DFT results

[PET-OMAD-S (machine-learned potential)] PtSb2 (P-3m1), (10-10) surface, 6.9 Å film: surface energy per unit area = 0.79 J/m2
[PBE0@PBE] Mg5ZnO6 (Cm): calculated maximum bandgap in the neighbourhood of the Fermi energy = 5.215 eV, calculated occupied-unoccupied gap = 5.215 eV
[HSE06@PBE] Mo3WSe8, 2D form: EA = 3.33 eV
[r2SCAN+rVV10] BiSb5Te6 (P3m1), Pb substituting for Sb (site 3 of 5), 1 in 15: calculated occupied-unoccupied gap = 0.000 eV